Computed values

At the r2SCAN+rVV10 level, BiScO3 (C2/c, no. 15) shows a net magnetic moment of 0.00 μB/atom.
According to DFT-r2SCAN, the (100) Pd4TlAs3 surface (Imm2, no. 44) has a work function of 4.66 eV.